Simulation summary

Task: estimate the r²SCAN+rVV10 result for a surface Cu atom (bonded to 9 Cu, and to C of the adsorbate; 0.1 Å above the adsorbate-free surface's top heavy atom; one of 2 alike) beside intact adsorbed CoCp(CO)2 on clean Cu(111) surface (at a coverage of 1.14/nm²).
Answer: min. Cu-Cu bond distance 2.51 Å, largest bond length d(Cu–Cu) 2.60 Å and r(Cu_surf–C_ads) 2.03 Å

Q: What does optB88-vdW//r²SCAN+rVV10 give for the reaction [C4H9O3P]H* + MoO2Cl2 → [C4H9O3P]MoO2Cl* + HCl at a full inhibitor layer of butylphosphonic acid (bound by BuPO3H2 + OH* → PC4H10O3* + H2O; 3.4 per nm²) on amorphous MoO3 with 4.1 OH per nm² (a model of molybdenum's native oxide) (1.46 nm² cell) (remark: not checked against measurements; a chelated product may be lower; one patch of a glass that a learned potential made)?
A: The adsorbed-product state energy with respect to the isolated reactants is -0.49 eV and the ΔE_rxn (separated reactants → separated products) is -0.22 eV.

Task: estimate the optB88-vdW//rev-vdW-DF2 result for the elementary step Ru(cyclo[CCH2CH2CHCHCH2CH2CH])(ads) → Ru(ads) + cyclo[CCH2CH2CHCHCH2CH2CH](ads) on the Ru(0001) surface (remark: this method puts whole depositions too far uphill).
Answer: surface reaction energy ΔE, each adsorbate in its own cell 0.08 eV

Q: What does LDA give for TiO2:Zr (rutile, 1 Zr_Ti in 8 f.u.) (commensurately strained (110) film on SnO2, single Cm domain at 0 K, indexed on the ideal rutile cell with a ≤ b, fixed-strain boundary conditions) (remark: the same calculation in r2SCAN+rVV10 missed its lab check; functionals give different space groups; for one orientation of the dopants; the cell is polar, so this may be a frozen ferroelectric's response; undoped rutile TiO2 comes out much too soft)?
A: The isotropic average of the static dielectric tensor is 125, the out-of-plane static κ is 95.5, the static relative permittivity along the a axis is 83.0, the b-axis static k value is 83.0 and the static ε_r along c is 209.

Task: estimate the r²SCAN + Boltzmann transport result for ScNi (Pm-3m) (remark: this method missed its lab check).
Answer: electron mean free path λ at 295 K, from the ρλ product and the phonon-limited resistivity 8.67 nm and current-weighted electron MFP at 295 K 8.95 nm

Q: What does r2SCAN give for an O atom (bonded to 2 Ga and 1 Zn at 1.83 to 1.98 Å) (the higher in coupling of 2 such) in gallium zinc oxide (amorphous, 1 Ga per 1 Zn) (defect-free, melt-quenched sample 1) (remark: such values missed their lab check; a learned potential made the glass)?
A: The electric quadrupole coupling constant C_Q of the O-17 nucleus is 5.75 MHz and the quadrupolar asymmetry parameter η_Q is 0.54.

Q: What does HSE06 at r²SCAN's lattice give for Ga-site P (PGa) in wurtzite gallium(III) nitride (charge +2, C3v symmetry, local vibrational mode: the highest of 5, 2-fold degenerate)?
A: The wave number within the harmonic approximation is 817 cm^-1.

Q: What does r2SCAN give for polar orthorhombic (Pca21) ZrO2 with Sn on 18.8% of the cation sites (stress-free, one quasi-random Zr26Sn6O64 cell)?
A: The ε_r^S (static, mean) is 25.3, the low-frequency dielectric constant along [100], the long axis, at constant strain is 19.3, the κ along b (static, fixed strain) is 26.6 and the κ along the polar axis c (static, fixed strain) is 30.1.

Task: estimate the optB88-vdW//rev-vdW-DF2 result for the reaction CuI* → Cu* + I* on Al-terminated θ-CuAl2(001) precovered with 10.9 Al per nm² (1.46 nm² of surface per periodic cell) (remark: the same calculation in rev-vdW-DF2 missed its lab check on clean surfaces' barriers; an adsorbed state may be short-lived; it may split as it lands; the saddle has no imaginary mode on a rigid slab).
Answer: activation barrier relative to the adsorbed reactant 0.20 eV

Task: estimate the r²SCAN-D4//ωB97X-D3(BJ) result for the gas-phase dissociative electron attachment e⁻ + GeCp2 → GeCp⁻ (rearranged) + Cp (remark: not checked against measurements).
Answer: thermochemical threshold at 0 K 1.88 eV

Q: What does RPBE//rev-vdW-DF2 give for MoO(C2H4)F3* → MoOF3* + C2H4* on Mo(110)?
A: The activation barrier relative to the adsorbed reactant is 0.26 eV.

Q: What does r²SCAN+rVV10 give for the reaction SiCl2(g) → SiCl2* (addition to dangling bonds; the Si atom bridges the two sites) at the two atoms of one dimer (bare Ge and bare Ge) on Cl-terminated Si(001)-(2×1) except at the reaction site (cell cross-section 2.36 nm² parallel to the surface) (remark: one of the step's bonds has already formed)?
A: The zero-point energy correction to the adsorption energy before reaction is 0.05 eV.

Q: What does r2SCAN give for B_i diffusion in diamond cubic silicon (path: the lowest for long-range travel, charge +1) (remark: a rival form or path lies close; this method missed its lab check)?
A: The lowest principal value of the elastic dipole difference, saddle point minus orientation-averaged ground state (positive = expansive) is 7.2 eV, the middle eigenvalue of ΔP = P_saddle − ⟨P_ground state⟩, with ⟨ ⟩ the average over orientations (positive for lattice expansion) is 7.2 eV and the largest principal value of the saddle-point elastic dipole tensor relative to the orientationally averaged ground-state dipole tensor (positive for lattice expansion) is 14.1 eV.

Q: What does HSE06 (partly with r²SCAN force constants) + T-matrix and Boltzmann transport give for a vacancy on O's site in beta-Ga2O3 (C2/m) (threefold (two octahedral Ga neighbors) O site, neutral, 1e20 defects/cm³, averaged over directions) (remark: the same calculation in r2SCAN missed its lab check; a lower structure may have been missed; this charge state may not be the stable one)?
A: The lattice thermal conductivity (T = 300 K, boundary mean free path Λ_b = 20 nm) is 5.14 W m-1 K-1, the lattice thermal conductivity (T = 300 K, boundary mean free path Λ_b = 100 nm) is 7.84 W m-1 K-1 and the lattice thermal conductivity (T = 300 K, boundary mean free path Λ_b = 1000 nm) is 11.2 W m-1 K-1.

Task: estimate the LAK on r²SCAN geometries result for InGaZnO4 (R3m) with Si on 11.1% of the Zn sites (1.4×10²¹ cm⁻³) (crystal with Ga and Zn in separate layers, periodic array of neutral dopants, at the undoped r2SCAN lattice, no spin-orbit coupling) (remark: not checked against measurements).
Answer: calculated bandgap of the undoped material 1.981 eV

Task: estimate the LAK on r²SCAN geometries result for an H atom (neighbours Ga at 1.55 Å (which has 3 O); nearest O at 2.73 and 2.74 Å) at an O vacancy holding one H (charge 0; as H on metal; the missing O was bonded to 2 In and 1 Ga; nearest metals Ga at 1.7 Å, In at 2.6 Å, Ga at 2.9 Å, Zn at 3.2 Å and Ga at 3.5 Å) in a-InGaZnO4 at a low density of 5.53 g/cm³ (remark: not checked against measurements; a learned potential made the glass; it may ionize in a larger cell; this form is never the stable one in HSE06).
Answer: ¹H Fermi contact hyperfine coupling 13.6 MHz, A_min(¹H) (hyperfine principal value of smallest magnitude) 12.5 MHz, ¹H hyperfine coupling tensor principal component (intermediate in magnitude) 13.3 MHz and ¹H HFCC (largest-magnitude principal component) 14.9 MHz

Task: estimate the HSE06 + Boltzmann transport with a constant mean free path result for BaCuSn2 (Cmcm) (r2SCAN structure, axes c < a < b) (remark: the same calculation in r2SCAN missed its lab check; so anisotropic that a polycrystal's value can lie far from the mean).
Answer: initial slope dρ_H/dB of the ordinary Hall resistivity for B ∥ a at 295 K (negative if electron-like) 5.31 ×10⁻¹⁰ m³/C, ordinary low-field Hall coefficient R_H for B ∥ b at 295 K (negative for electrons) -0.061 ×10⁻¹⁰ m³/C, ordinary Hall resistivity per unit field ρ_H/B at 295 K for weak B along c (negative for electron-like conduction) -1.39 ×10⁻¹⁰ m³/C and direction-averaged initial slope dρ_H/dB of the ordinary Hall resistivity at 295 K (negative if electron-like) 1.28 ×10⁻¹⁰ m³/C

Q: What does PBEsol ΔSCF on r²SCAN+rVV10 geometries give for a C atom (bonded to 2 C and O, and to Si of the surface) of intact adsorbed acetylacetone (enol) on clean C54-TiSi2(001) (at a coverage of 0.64/nm²) (remark: not checked against measurements; the thin slab distorts; the surface is metastable, as it has a lower form)?
A: The core-level C 1s binding-energy shift (relative to C bonded to O and 2 C in gaseous Hacac, 1.31, 1.38 and 1.49 Å from its heavy neighbours, after adding the adsorbate-free surface's work function) is -2.85 eV.

Task: estimate the HSE06 on r²SCAN geometries result for a Zn atom (bonded to 4 O at 1.98 to 2.08 Å) in amorphous 5:1:6 indium-gallium-zinc oxide (defect-free, melt-quenched sample 4) (remark: such values missed their lab check; a learned potential made the glass).
Answer: ⁶⁷Zn quadrupolar coupling constant C_Q 13.0 MHz

Q: What does r²SCAN+rVV10 give for 3-atom Mo cluster on a free-standing MoS2 monolayer with 1/16 of the top-layer S atoms removed (without surface reaction) (remark: this method missed its lab check; rests on an intact structure that is metastable against reacting with the surface; the flat form isn't level)?
A: The energy of the heaped or upright form less the flat-lying form is 0.77 eV.

Q: What does r²SCAN with HSE06 band edges give for W in an interstitial position (W_i) in zircon (ZrSiO4) (using elemental reference phases for the atomic chemical potentials) (remark: a lower state may be missing; not checked against measurements)?
A: The defect formation enthalpy with the Fermi energy at midgap is 6.09 eV and the lowest-formation-energy charge state at midgap is 2 e.

Task: estimate the r2SCAN result for an H atom (neighbours In at 1.94 Å (which has 5 O), In at 1.94 Å (5 O); nearest O at 2.52 and 2.60 Å) at an O vacancy holding one H (charge +1; as H on metal; the missing O was bonded to 3 In and 1 Ga; nearest metals In at 2.1 Å, Ga at 2.1 Å, In at 2.4 Å, In at 2.6 Å and In at 3.3 Å) in indium gallium oxide (amorphous, 2 In per 1 Ga) (remark: such values missed their lab check, which had only other elements; a learned potential made the glass).
Answer: C_Q (e²qQ/h) of ²H 0.036 MHz and quadrupolar asymmetry parameter η_Q 0.89

Q: What does scalar-relativistic r²SCAN give for the gallium–palladium neutral-atom pair in isolation (lowest electronic state identified)?
A: The E_HOMO at R = 0.7 Å is -3.80 eV, the E_HOMO at R = 0.8 Å is -4.35 eV, the E_HOMO at R = 0.9 Å is -5.00 eV, the E_HOMO at R = 1 Å is -4.90 eV, the E_HOMO at R = 1.1 Å is -3.65 eV and the E_HOMO at R = 1.2 Å is -3.79 eV.

Q: What does HSE06 give for P on Si's site next to P on Si's site in beta-Si3N4 (P63/m) (in its lowest form at each charge) (remark: the pair may not be bound; not checked against measurements)?
A: The lowest eigenvalue of the elastic dipole tensor in charge state +2, with the Fermi level at the VBM (positive for lattice expansion) is -12.2 eV, the P_2 (principal elastic dipole components ordered P_1 ≤ P_2 ≤ P_3, positive = expansive), q = +2, E_F = E_VBM is -8.9 eV and the largest elastic dipole eigenvalue at charge +2, Fermi energy at the valence-band maximum (positive if the lattice expands) is -7.3 eV.